Computed values

Ba$_{2}$FeNbO$_{6}$ (P4/mmm), +1.5% equibiaxial strain in (001) by MACE-MPA-0 (machine-learned potential) → mean atomic volume 14.2 Å³/atom
TiNbCSi (R3m) by PET-MAD-S 1.6 (machine-learned potential) → mean atomic volume 13.5 Å³/atom
C15 CeMg$_{2}$ by GGA-PBEsol → mean atomic volume 25.6 Å³/atom
CdMgSn$_{2}$O$_{6}$ (R3), +1.2% equibiaxial strain in (11-20) by GGA-PBE → mean atomic volume 12.7 Å³/atom
Ge$_{2}$As$_{2}$Te$_{5}$ (P-3m1), +1% strain applied along the [11-20] axis by rev-vdW-DF2 → mean atomic volume 27.7 Å³/atom
Tl$_{3}$AsSe$_{2}$S (Cm) by PET-OMAD-S (machine-learned potential) → mean atomic volume 27.0 Å³/atom
HgCdSTe (R3m), -1.5% equibiaxial strain in (10-10) by Stillinger-Weber (force field) → mean atomic volume 28.5 Å³/atom
CsKPdBr$_{4}$ (Pmmm) by PET-MAD-S 1.6 (machine-learned potential) → mean atomic volume 38.3 Å³/atom
orthorhombic Ag2PbPBr (Cmmm) by PET-OMAD-S (machine-learned potential) → mean atomic volume 24.0 Å³/atom
AgH$_{4}$AsO$_{4}$ (P2/m) by PBE+D3(BJ) → mean atomic volume 10.0 Å³/atom
CsAu$_{3}$O$_{2}$ (P-3m1), -1.5% equibiaxial strain in (10-10) by PET-MAD-S 1.6 (machine-learned potential) (remark: doubtful: it relaxed to a cell whose proportions differ from the given one's by over 8%) → mean atomic volume 24.8 Å³/atom
MgZnO$_{2}$ (Cm) by SevenNet-0 (machine-learned potential) → mean atomic volume 12.3 Å³/atom
Sr$_{2}$BiNbSe$_{6}$ (P4/mmm) by GGA-PBE → mean atomic volume 30.5 Å³/atom
Ga$_{2}$PSb (P3m1) by GGA-PBE → mean atomic volume 25.3 Å³/atom
Y$_{2}$InGaO$_{6}$ (P-6m2) by r2SCAN meta-GGA → mean atomic volume 13.3 Å³/atom
zinc-blende BeSe (F-43m) by GFN1-xTB (tight binding) → mean atomic volume 17.0 Å³/atom